| Crystal | Space group | System | Method | Remark | Defect formation enthalpy ΔH_f [eV] |
|---|---|---|---|---|---|
| orthorhombic C4 Hf1 Nb1 Ta2 | Pmm2, No. 25 | neutral Nb vacancy (VNb), 32-atom supercell, referenced to the pure elements | hybrid DFT (HSE06) | doubtful: it includes the strain energy of another functional's geometry | 5.24 |
| cubic P3 Ti4 | I-43d, No. 220 | neutral P self-interstitial (P_{i}), P-rich limit, 28-atom supercell | DFT (PBEsol) | - | 3.87 |
| Sr5Ga2Al3Sn | P-6m2 | neutral Ga-on-Al antisite, 33-atom cell, from the pure elements | hybrid DFT (HSE06) | doubtful: it includes the strain energy of another functional's geometry | -0.18 |
| monoclinic Co5 Fe2 Ni5 | C2/m, No. 12 | neutral Ni antisite on the Co site (NiCo) (next to 5 Co, 2 Fe and 5 Ni), 36-atom supercell, referenced to the pure elements | MACE-MPA-0 (machine-learned potential) | - | -0.10 |
| rhombohedral Al1 Ga1 S3 | R32, No. 155 | neutral Al self-interstitial (Al_{i}), 70-atom supercell, referenced to the pure elements | hybrid DFT (HSE06) | doubtful: it includes the strain energy of another functional's geometry | 1.85 |
| SrZnSbF | P4/nmm | neutral O interstitial, 32-atom cell, from the pure elements | r2SCAN+rVV10 | doubtful: it includes the strain energy of another functional's geometry | -2.18 |
| orthorhombic Ag3 Ba4 Ga1 | Pmm2, No. 25 | neutral Ag vacancy (VAg) (site 1 of 3), 32-atom supercell, referenced to the pure elements | DFT (r2SCAN) | - | 0.70 |
| tetragonal Cu2 Hg1 Se4 Si1 | I-42m, No. 121 | neutral Hg vacancy (VHg), 32-atom supercell, referenced to the pure elements | r2SCAN+rVV10 | doubtful: it includes the strain energy of another functional's geometry | 1.01 |
| orthorhombic As1 H1 Li2 Sr1 | Cmcm, No. 63 | neutral H vacancy (VH), 40-atom supercell, referenced to the pure elements | SevenNet-l3i5 (machine-learned potential) | - | 0.64 |
| tetragonal Co8 Nb1 Ta3 | P-4m2, No. 115 | neutral Nb antisite on the Ta site (NbTa) (next to 12 Co and 4 Ta), 24-atom supercell, referenced to the pure elements | DFT (r2SCAN) | - | 0.09 |
| tetragonal Br6 Rb2 Zr1 | I4/m, No. 87 | neutral Br vacancy (VBr) (5-fold site), 36-atom supercell, referenced to the pure elements | r2SCAN+rVV10 | - | 3.62 |
| S1 Te1 W1 | - | neutral Te antisite on the W site (TeW) (12-fold site) in a sheet, 36-atom supercell, referenced to the pure elements | MACE-MPA-0 (machine-learned potential) | - | 3.43 |